First-principles data

| compound | symmetry | case | theory | remark | result |
|---|---|---|---|---|---|
| Zr₂NiZn₃ | P6₃/mmc | - | hybrid DFT (HSE06) | - | calculated energy band gap 0.00 eV |
| Sr₅Cu₂O₈ | I4/mmm | Ba substituting for Sr (Ba_{Sr}) (site 2 of 2), 1-in-15 replacement | r²SCAN+rVV10+SOC | - | ΔE_sub 0.66 eV |
| NbMo8 | I4/mmm | - | DFT (r2SCAN) | - | unit cell dimension a 9.501 Å; unit-cell edge length c 3.164 Å |
| titanium arsenide (TiAs) | P2₁3 | (001) surface, 10.0 Å thick film | DFT (PBEsol) | - | γ_surf 1.41 J/m2 |
| In₃P₂As | P6₃mc | - | DFT (PBEsol) | - | volume per atom 26.3 Å³ per atom |
| Zr₅V₂C₂N₅ | P1 | neutral N monovacancy (v_{N}) (site 5 of 5), periodic cell with 28 atoms | r²SCAN-L | doubtful: the cells may differ in a second way, such as a distortion that only some of them made, so their differences needn't come from the stated change | density of states within about 0.4 eV of the Fermi energy 0.395 states/eV per atom |
| ordered Cs₀.₅Rb₀.₅SrSb | P4mm | - | DD-RSH-CAM | - | calculated energy band gap 2.07 eV |
| CsTlCu₂Cl₄(010) surface | I222 | 7.9 Å thick film | PET-OMAD-S+D3(BJ) (machine-learned potential) | - | γ_surf 0.25 J/m2 |
| ordered Hf₀.₅Ti₀.₅Si₀.₅Ge₀.₅O₄ | Imm2 | - | SevenNet-0 (machine-learned potential) | - | highest phonon frequency at q = 0 for the cell used in the calculation 833.2 cm^-1 |
| Ca₃Mg₄Ge₄ | C2/m | neutral Mg monovacancy (V_{Mg}), pure-element reservoirs, 33-atom supercell | PET-OMAD-S (machine-learned potential) | - | formation enthalpy 1.05 eV |
| lanthanum yttrium oxide (LaYO₃) | C2/m | - | HISS | - | Debye temperature (elastic) 386.9 K |
| ZnAl₃ | C2/m | - | WC | - | calculated energy band gap 0.00 eV |